SiH3SiH2 on NbSi2(10-12) with Si termination and an I precoverage of 5.2 per nm², slab cell with a surface area of 1.53 nm² by rev-vdW-DF2 (remark: this method missed its lab check on clean surfaces; the layer rearranges into a higher form than its reference, and a lower one may exist) → formation energy (against SiH4(g) and H2(g)) -0.74 eV
CNH adsorbed on Al/Cu-terminated θ-CuAl2(101) by optB88-vdW//rev-vdW-DF2 (remark: the same calculation in rev-vdW-DF2 missed its lab check) → formation energy (against CH4(g), NH3(g) and H2(g)) 2.05 eV
oxygen interstitial close to the amorphous HfO2/amorphous Al2O3 interface, 3.1 Å into amorphous HfO2 from interface 1, bonded to 2 Hf + 1 O at charge +2 and to 3 Hf at charge -2, EF at the VBM of amorphous HfO2, vs O2 molecules by HISS (remark: one site in one model; includes a wider rearrangement of the stack; not checked against measurements) → formation energy (charge -2) 4.69 eV
a Si vacancy near the interface of SiO2 on Si0.5Ge0.5(001) strained to Si, 7.9 Å into the Si0.5Ge0.5 from interface 1, at a site bonded to 2 Ge + 2 Si, Fermi level at the VBM of Si0.5Ge0.5, against Si by DFT (r2SCAN) (remark: one site in one model; not checked against measurements) → formation energy (charge 0) 3.06 eV, formation energy (charge -1) 3.08 eV, formation energy (charge -2) 3.41 eV
CH2CC on Hf/N-terminated HfN(100) by optB88-vdW//rev-vdW-DF2 (remark: the same calculation in rev-vdW-DF2 missed its lab check) → formation energy (against CH4(g) and H2(g)) 3.60 eV
V_Si near the interface of HfO2/SiO2 on Si(110), 0.8 Å into the Si from interface 1, the upper (110) face of Si against SiO2, at a site bonded to 1 O + 3 Si, Fermi level at the VBM of Si, against Si by HISS (remark: one site in one model; includes a wider rearrangement of the stack; not checked against measurements) → formation energy (charge +1) 2.14 eV, formation energy (charge 0) 2.21 eV, formation energy (charge -2) 5.63 eV
SiH3SiHSiH3 adsorbed on Si-terminated MnP-type RhSi(011) (axes b < a < c) precovered with 4.4 CH2CHCH2 per nm², 1.58 nm² cell by rev-vdW-DF2 (remark: this method missed its lab check on clean surfaces; the layer rearranges into a higher form than its reference, and a lower one may exist; a pose with a barely broken bond is lower; an adsorbed state may be short-lived) → formation energy (against SiH4(g) and H2(g)) -0.31 eV
CHCHCHCHCO(ads) on Pt(111) by rev-vdW-DF2 (remark: this method missed its lab check) → formation energy (against CH4(g), H2O(g) and H2(g)) 5.01 eV
Al(CH3) adsorbed on Al-terminated NiAl(100) by r2SCAN+rVV10//rev-vdW-DF2 (remark: the same calculation in rev-vdW-DF2 missed its lab check) → formation energy (against Al(s), CH4(g) and H2(g)) -0.50 eV
SiH2Cl adsorbed on Ru/Si-terminated CsCl-type RuSi(110) precovered with 6.2 CO per nm², slab cell with a surface area of 0.97 nm² by RPBE//rev-vdW-DF2 (remark: the same calculation in rev-vdW-DF2 missed its lab check on clean surfaces) → formation energy (against SiH4(g), HCl(g) and H2(g)) -0.82 eV, change in adsorption energy from the clean surface (positive if weaker) 0.69 eV
ZrBr adsorbed on Al-terminated D023-ZrAl3(110) by rev-vdW-DF2 (remark: this method missed its lab check) → formation energy (against Zr(s), HBr(g) and H2(g)) -2.11 eV
interstitial O near the interface of amorphous HfO2 on amorphous InGa3Zn2O8, 1.0 Å into the amorphous InGa3Zn2O8 from interface 2, bonded to 1 Hf + 1 In + 2 O at charge +2, bonded to 2 Hf + 1 In at charge -2, Fermi level at the VBM of amorphous InGa3Zn2O8, against O2 molecules by hybrid DFT (HSE06) (remark: one site in one model; the defect moves or rebonds away from this site; not checked against measurements) → formation energy (charge -1) 3.39 eV
Ni(CH3CH(CH3)NC(CH3)NC(CH3)CH3) adsorbed at the (10-11) face of Ni2Al3 with Al termination by RPBE//rev-vdW-DF2 (remark: the same calculation in rev-vdW-DF2 missed its lab check) → formation energy (against Ni(s), CH4(g), NH3(g) and H2(g)) 7.45 eV
O interstitial in amorphous Ga-Zn-O (Ga:Zn = 1:2), averaged over sites, Fermi level at EC, chemical potential from ½O2 by hybrid DFT (HSE06) (remark: a learned potential made the glass; not checked against measurements, and a related check on crystals missed) → formation energy (charge 0) 0.81 eV, formation energy (charge -2) -1.88 eV
SiH2I adsorbed on Si-terminated IrSi(011) (axes b < a < c) precovered with 8.3 I per nm², slab cell with a surface area of 1.57 nm² by RPBE//rev-vdW-DF2 (remark: the same calculation in rev-vdW-DF2 missed its lab check on clean surfaces; the layer rearranges into a higher form than its reference, and a lower one may exist; an adsorbed state may be short-lived) → formation energy (against SiH4(g), HI(g) and H2(g)) 0.83 eV, change in adsorption energy from the clean surface (positive if weaker) 2.58 eV
atomic oxygen adsorbed on rhodium (211) with carbon preadsorbed at 5.6 atoms/nm², slab cell with a surface area of 1.07 nm² by rev-vdW-DF2 (remark: this method missed its lab check on clean surfaces; the surface itself rearranges; the layer has a lower arrangement that the search missed) → formation energy (against H2O(g) and H2(g)) 0.19 eV, change in adsorption energy from the clean surface (positive if weaker) 0.10 eV